Simulation summary

Compound, Space group, System, Theory, Remark, Result
Pt₂AgGa, P4/mmm, -, AM05, -, electronic DOS in a window of about ±0.2 eV centered on the Fermi energy 0.232 states/eV per atom; mean Fermi speed 10.45 10⁵ m/s
NiAs-type SnCu, -, "biaxial ε_∥ = +1%, (0001) plane", HISS, -, electronic DOS in a window of about ±0.2 eV centered on the Fermi energy 0.250 states/eV per atom; mean Fermi speed 14.12 10⁵ m/s
AlMo₇, P4/mmm, -, DFT (PBEsol), -, electronic DOS in a window of about ±0.2 eV centered on the Fermi energy 0.743 states/eV per atom; VRH shear modulus G 104.0 GPa; Young's modulus E in the Hill approximation 274.1 GPa; second-order elastic constant C11 394.7 GPa; second-order elastic constant C12 177.2 GPa; second-order elastic constant C13 185.1 GPa
RhZn₂Al₆, P6̄2m, -, DFT (r2SCAN), doubtful, electronic DOS in a window of about ±0.2 eV centered on the Fermi energy 0.326 states/eV per atom
TaTiNbAu, P4mm, with the lattice vectors of HfTiNbAu, AM05, -, electronic DOS in a window of about ±0.2 eV centered on the Fermi energy 0.987 states/eV per atom; mean Fermi speed 3.346 10⁵ m/s
Pt₂CuIn, I4/mmm, -, HSE12s, -, electronic DOS in a window of about ±0.2 eV centered on the Fermi energy 0.225 states/eV per atom; mean Fermi speed 11.95 10⁵ m/s
TiMoS₃Se, P3m1, under uniaxial strain of +1.5% in the [112̄0] direction, GFN1-xTB (tight binding), doubtful: it relaxed to a cell whose proportions differ from the given one's by over 8%, "electronic DOS in a window of about ±0.2 eV centered on the Fermi energy 0.692 states/eV per atom; E_strained − E_unstrained 1.469 meV atom⁻¹; uniaxial stress (+ tensile, − compressive) 1.684 GPa"
MoCo₂, Fd3̄m, -, DFT (r2SCAN), -, electronic DOS in a window of about ±0.2 eV centered on the Fermi energy 0.948 states/eV per atom; DOS spin polarization near E_F -28.52 %; highest spin moment of any atom 1.929 μB
MnP-type VS, -, applied [001]–[100] shear of +1.5%, DFT (r2SCAN), -, electronic DOS in a window of about ±0.2 eV centered on the Fermi energy 0.870 states/eV per atom; E_strained − E_unstrained 1.171 meV atom⁻¹; shear stress τ 1.834 GPa
Sn₃Ge₄C, P3m1, under uniaxial strain of +2% in the [0001] direction, hybrid DFT (HSE06), doubtful, electronic DOS in a window of about ±0.2 eV centered on the Fermi energy 0.100 states/eV per atom
Ti₅W, P4/mmm, -, DFT (r2SCAN), -, "electronic DOS in a window of about ±0.2 eV centered on the Fermi energy 1.826 states/eV per atom; orientationally averaged unscreened plasma frequency 5.129 eV; bare in-plane plasma frequency ω_p,ab 5.787 eV; unscreened plasma frequency along c 3.457 eV; ρ × λ (directional average) 5.789 10⁻¹⁶ Ω m²; bulk resistivity × MFP, basal plane 4.535 10⁻¹⁶ Ω m²"
SrLa2Hg3, P4/mmm, -, HSEsol, -, electronic DOS in a window of about ±0.2 eV centered on the Fermi energy 0.777 states/eV per atom
TaCu₃, Pm3̄m, -, hybrid DFT (HSE06), -, electronic DOS in a window of about ±0.2 eV centered on the Fermi energy 0.916 states/eV per atom; mean Fermi speed 2.971 10⁵ m/s; second-order elastic constant C11 121.1 GPa; second-order elastic constant C12 172.3 GPa; second-order elastic constant C44 58.70 GPa
rocksalt ScN, -, "biaxial ε_∥ = +3%, (110) plane", DFT (PBEsol), -, electronic DOS in a window of about ±0.2 eV centered on the Fermi energy 0.027 states/eV per atom; E_strained − E_unstrained 29.04 meV atom⁻¹; average in-plane stress (σ_xx + σ_yy)/2 (tensile > 0) 13.30 GPa
Zr₄W, I4/m, with the lattice vectors of Ti₄W, DFT (r2SCAN), -, electronic DOS in a window of about ±0.2 eV centered on the Fermi energy 1.019 states/eV per atom
EuCa₃Zn₂, P4mm, -, LDA (VWN), -, electronic DOS in a window of about ±0.2 eV centered on the Fermi energy 1.049 states/eV per atom; DOS spin polarization near E_F 29.97 %; highest spin moment of any atom 6.794 μB